Computed values

| Formula | Space group | System | Method | Remark | Result |
|---|---|---|---|---|---|
| Si-I | - | Ga_Si-Al_Si pair, lowest-energy configuration for each charge state | r²SCAN | - | relaxation volume at charge -1, Fermi level at the top of the valence band 8.4 Å3; relaxation volume in charge state -1 with the Fermi level at the conduction band minimum 11.2 Å3; slope of defect formation energy vs. (001) biaxial tensile strain, charge state -1, Fermi level at VBM -64 meV/%; minimum ∂E_form/∂ε over orientations, uniaxial tension along [110] with lateral relaxation, charge state -1, Fermi level at Ev -55 meV/%; maximum strain derivative of the defect formation energy over orientations, uniaxial tension along [110], charge state -1, Fermi level at the VBM -5 meV/% |
| wurtzite AlN with Gd on 16.7% of the cation sites | - | (0001) film at +2% biaxial strain, one quasi-random Al40Gd8N48 cell | r2SCAN+rVV10 | not checked against measurements | static dielectric tensor component ε11 = ε22 at constant strain (3 ∥ c) 9.74; κ33 (static, fixed strain) 11.95 |
| amorphous Ga-Zn oxide (Ga:Zn = 1:5) | - | Zn atom (neighbours O at 1.98, 2.01 and 2.02 Å; nearest metal Zn at 2.58 Å; 1.64 Å from the defect) with the most spin in its sphere at an O vacancy (charge +1; the missing O was bonded to 4 Zn; nearest metals Zn at 1.6 Å, Zn at 2.1 Å, Zn at 2.7 Å, Zn at 2.7 Å and Ga at 3.2 Å) | HSE06 on r2SCAN geometries | a learned potential made the glass; this form is never the stable one in HSE06 | Ns↑ − Ns↓ in the atom's PAW sphere 0.072 electrons; on-site p spin magnetisation within the PAW radius 0.054 electrons; d contribution to the atomic spin moment inside the PAW sphere 0.015 electrons |
| homogeneous gas-phase silylation step AlF3 + SiH4 → Al(SiH3)F2 + HF | - | - | ωB97X-D3(BJ) | - | change in entropy from reactants to products at 298 K and 1 bar 24.7 J/(mol K); reaction zero-point energy change ΔE_ZPE 0.2 kJ/mol |
| α-quartz SiO2 | - | Ag_i defect, charge 0, spin 1/2, about C2 symmetry, nucleus: O with 2 Si at 1.61 to 1.71 Å, 2.58 Å from the atom with the most spin, mean of 2 alike | HSE06 | this charge is never the stable one | smallest-magnitude principal value of the ¹⁷O hyperfine tensor -96.4 MHz; intermediate-magnitude principal value of the ¹⁷O hyperfine tensor -97.3 MHz; largest-magnitude principal value of the ¹⁷O hyperfine tensor -164 MHz; core spin-polarisation contribution to A_iso(¹⁷O) 16.8 MHz |
| water-induced Ge–Ge bond scission in the GeH(GeH3)F-GeH3 cluster model of germanium in aqueous solution | - | model with 3 extra explicit waters, reacting associatively in pure water | LC-ωPBE-D3(BJ)/SMD//B3LYP-D4 | this method missed its lab check; in ωB97M-V/SMD it lies below a neighboring minimum, so is no barrier from that side | Gibbs free energy of TS3 (H transfer) relative to the separated reactants at 25 °C 141.8 kJ/mol |
| zincblende GaP | - | H_P defect, charge state 0, off-center H resembling a vacancy-interstitial pair, defect density 1e20 cm⁻³ | HSE06 (partly with r2SCAN force constants) + T-matrix and Boltzmann transport | the same calculation in r2SCAN missed its lab check | avg. phonon-defect scattering rate (ΔM only, f = 0.5 THz) 0.0016 ns⁻¹; avg. phonon-defect scattering rate (ΔM only, f = 1 THz) 0.026 ns⁻¹; avg. phonon-defect scattering rate (ΔM only, f = 1.5 THz) 0.14 ns⁻¹; avg. phonon-defect scattering rate (ΔM only, f = 2 THz) 0.51 ns⁻¹; avg. phonon-defect scattering rate (ΔM only, f = 3 THz) 4.5 ns⁻¹ |
| Mo3Al8 | C2/m | Mo substituting for Al and paired with an Al self-interstitial, most stable configuration found, cell angle β = 101° | r²SCAN | - | ΔV_rel, 99-site supercell 25.1 Å3 |
| hydroxylated monoclinic ZrO2 (-111) surface with a bridging OH density of 4.5 nm⁻² | - | tricarbonyl(trimethylenemethane)ruthenium adsorbed on a full inhibitor layer of aniline (bound by aniline + OH* → C6H6N* + H2O; 2.3 per nm²), at a gas pressure of 10 Pa, in a 1.33 nm² simulation cell | transition-state theory on optB88-vdW//r2SCAN+rVV10 | not checked against measurements; with estimated vibrations | log10 of the equilibrium fractional coverage by the intact molecule at 250 °C, ignoring reactions -3.9 |
| tBuCOOH adsorbed on Si0.5Ge0.5(100)-(2×1), with one H on each dimer atom | - | intact molecule, surface coverage 0.82 nm^-2 | r2SCAN+rVV10 | not checked against measurements; one random arrangement of the alloy; at best metastable, as a reacted form is lower in r2SCAN+rVV10 | adsorbate binding energy Eb (more negative = stronger binding) -0.41 eV |
| antiparallel SnSe2 bilayer undergoing an interlayer translation from the AbC AcB to the AbC BaC registry | - | under +2% biaxial strain, stacking listed bottom to top, anions in uppercase | LDA | the same calculation in r2SCAN+rVV10 missed its lab check | shear DW width (FK model) 2.37 nm |
| gas-phase dissociative electron attachment e⁻ + InMe2(OiPr) → InMe(OiPr) + CH3⁻ | - | - | B2GP-PLYP-D3(BJ)//ωB97X-D3(BJ) | not checked against measurements | reaction threshold energy from thermochemistry at 0 K 2.60 eV |